Formula, Space group, Theory, Clamped-ion permittivity ε∞ computed with the r2SCAN functional, experiment
normal spinel magnesium aluminum oxide, -, r2SCAN, 2.90, "electronic permittivity 2.95 (square of refractive index, labelled sodium D line)"
wurtzite zinc sulphide, P6₃mc, r2SCAN, 5.38, "ZnS (cubic, F-43m): electronic permittivity 5.13"